{"formula": "YPt2Si", "sg": "Cmcm", "xc": "r2SCAN meta-GGA", "Fermi-level DOS including spin-orbit effects [per eV per atom]": 0.28, "SOC-corrected cohesive energy [eV per atom]": 5.96}
{"formula": "Pb5H2Cl12", "sg": "P-1", "xc": "r2SCAN+rVV10", "EFG V_zz (H) [×10²¹ V/m²]": 1.77, "EFG asymmetry parameter η at the H site": 0.03, "modulus of the hydrogen nuclear quadrupole coupling e²Qq/h [MHz]": 0.122, "max. NQR freq. (H) [MHz]": 0.093}
{"formula": "A15 V3Al", "xc": "r2SCAN with spin–orbit coupling", "m_orb(V) for M ∥ [1 −1 −1] [μ_B]": -0.017, "m_orb(V) for M ∥ [110] [μ_B]": -0.019}
{"formula": "K2CaH4", "sg": "I4/mmm", "xc": "r2SCAN meta-GGA", "energy offset between the first and second valence bands [eV]": 0.11}
{"formula": "Y4Mg3Ni", "sg": "P4/mmm", "xc": "r2SCAN meta-GGA", "bare Drude plasma energy [eV]": 3.52, "lowest unscreened intraband plasma energy over electric-field directions [eV]": 3.46, "lowest plasmon energy [eV]": 11.66, "plasmonic quality factor −ε_1/ε_2 at 633 nm": 0.22, "solar absorptivity of the opaque material [%]": 43, "T_vis of a 10 nm film [%]": 34}
{"formula": "NiPd5Se", "sg": "P4/mmm", "xc": "r2SCAN with spin–orbit coupling", "Ni orbital magnetic moment (spin quantization axis along b) [μ_B]": 0.085, "μ_orb of Ni (spins ∥ c) [μ_B]": 0.082}
{"formula": "C24H30N4O6P2", "sg": "P-1", "xc": "r2SCAN+rVV10", "Pugh ratio (K/G)": 3.19, "longitudinal sound velocity [km/s]": 4.05, "sound velocity v_T (shear mode) [km/s]": 1.90, "mean sound speed [km/s]": 2.14, "Debye temperature [K]": 310, "minimum lattice thermal conductivity [W/mK]": 1.0}
{"formula": "MnSn4Se5", "sg": "I4", "xc": "r2SCAN+rVV10", "modulus of rigidity [GPa]": 21.5, "Young's modulus [GPa]": 54.4, "Poisson coefficient": 0.26, "ρ_calc [g/cm³]": 5.93, "bulk modulus −V(∂P/∂V) [GPa]": 37.2, "universal anisotropy index A^U": 3.2}
{"formula": "Cu3TiF8", "sg": "C222", "xc": "r2SCAN+U", "ρ_calc [g/cm³]": 3.92}
{"formula": "BaZr(AsO4)2", "sg": "P-3", "xc": "r2SCAN meta-GGA", "formation energy from the elements [eV per atom]": -2.38}
{"formula": "Zr4NiGa", "sg": "I422", "xc": "r2SCAN meta-GGA", "L* (CIELAB colour)": 79, "CIELAB a* (+ red, − green)": 0.00, "yellowness (b*)": 0.00, "chroma C*": 1}
{"formula": "Rb2Co2RhS4", "sg": "Fmmm", "xc": "r2SCAN meta-GGA", "m_e* [m_0]": 1.20}
{"formula": "HfTa3Fe8", "sg": "R3m", "xc": "r2SCAN meta-GGA", "Fermi-level DOS including spin-orbit effects [per eV per atom]": 0.84, "SOC-corrected cohesive energy [eV per atom]": 5.57}
{"formula": "CsNiVBr6", "sg": "C2", "xc": "r2SCAN+U+rVV10 shifted to the HSE06 gap", "long-wavelength index of refraction": 1.85, "optical dielectric constant": 3.43, "refractive index n (λ = 589 nm)": 1.92, "long-wavelength refractive-index anisotropy": 0.048, "Δn at 589 nm": 0.071, "direct absorption onset at α = 1 μm⁻¹ [eV]": 2.65}
{"formula": "Li2Ba2CeSe5", "sg": "C2/m", "xc": "r2SCAN+rVV10 shifted to the HSE06 gap", "refractive index at 589 nm for light polarized at 12° to a": 2.59, "refractive index along the b axis at 589 nm": 2.88, "refractive index at 41° from [001] at a wavelength of 589 nm": 2.94}
{"formula": "SrLaAuSe2S", "sg": "Cmcm", "xc": "r2SCAN+rVV10", "mean atomic volume [Å³/atom]": 25.6}
{"formula": "C22H24N2NiO8", "sg": "P-1", "xc": "r2SCAN+rVV10", "modulus of rigidity [GPa]": 12.1, "Young's modulus [GPa]": 31.4, "Poisson coefficient": 0.30, "ρ_calc [g/cm³]": 1.71, "bulk modulus −V(∂P/∂V) [GPa]": 17.5, "universal anisotropy index A^U": 7.9}
{"formula": "Sc8PtAg2", "sg": "C2/m", "xc": "r2SCAN meta-GGA", "mean Bader basin volume V_Bader of Sc [Å³]": 14.8, "mean Bader basin volume V_Bader of Pt [Å³]": 42.9, "mean Bader basin volume V_Bader of Ag [Å³]": 39.0}
{"formula": "PdTeIBr", "sg": "P-1", "xc": "r2SCAN with spin–orbit coupling", "bandgap (r2SCAN, SOC included) [eV]": 0.43}
{"formula": "Ca3Cd3CoO8", "sg": "R-3m", "xc": "r2SCAN+U", "EFG V_zz (Ca) [×10²¹ V/m²]": 3.85, "EFG asymmetry parameter η at the Ca site": 0.57, "modulus of the calcium nuclear quadrupole coupling e²Qq/h [MHz]": 3.80, "max. NQR freq. (Ca) [MHz]": 0.787, "EFG V_zz (Cd) [×10²¹ V/m²]": 8.88, "EFG asymmetry parameter η at the Cd site": 0.51}
{"formula": "Sc3Ga2Al", "sg": "P4/mmm", "xc": "r2SCAN meta-GGA", "abs. cross section per particle volume (small sphere in water, 400–700 nm) [μm²/μm³]": 13, "abs. cross section per particle volume (small sphere in water, 700–1350 nm) [μm²/μm³]": 3.1}
{"formula": "CoPuF6", "sg": "R-3", "xc": "r2SCAN+U", "effective density of states for holes at room temperature [cm⁻³]": 1.5e+21, "spacing between the uppermost valence band and the next one of like spin [eV]": 0.00, "separation of the valence-band edges of the two spin channels [eV]": 1.04}
{"formula": "Ag7AuF12", "sg": "Immm", "xc": "r2SCAN meta-GGA", "Fermi-level DOS including spin-orbit effects [per eV per atom]": 0.22}
{"formula": "Zr5Pd", "sg": "P4/mmm", "xc": "r2SCAN meta-GGA", "average Bader charge of Zr [e]": 0.35, "average Bader charge of Pd [e]": -1.53}